Task: estimate the r2SCAN result for orthorhombic ordered Mg0.5Hg0.5Se (Pmn21).
Answer: E_form -0.8 eV per atom

Task: estimate the mBEEF result for rhombohedral CaScSe2 (R-3m) (remark: doubtful: it includes the strain energy of another functional's geometry).
Answer: E_form -1.9 eV per atom

Task: estimate the MS2 result for orthorhombic CsRbLi2Cd2Te4 (C222).
Answer: hole effective mass mh* harmonically averaged over directions 0.591 m0

Task: estimate the HSE06 result for a (001)-oriented wolframite-type MgMoO4 surface (P2/c) (4.9 Å film).
Answer: electron affinity 3.4 eV